| Formula | Space group | Case | Theory | Remark | Energy difference ΔE with respect to the Pm arrangement having 33% dissimilar-atom pairs [meV/atom] |
|---|---|---|---|---|---|
| Sc<sub>5</sub>Al<sub>3</sub>N<sub>8</sub> | #10 | 46% unlike-species pairs, Pm ordering | optB88-vdW | doubtful: it includes the strain energy of another functional's geometry | 5.339 |